First-principles data

| crystal | functional | remark | reaction energy with each species adsorbed separately [eV] |
|---|---|---|---|
| MoO2Br2* + H* -> MoO2Br* + HBr* step on the Si-terminated Mo3Si(110) slab | rev-vdW-DF2 | this method puts whole depositions too far uphill | 1.03 |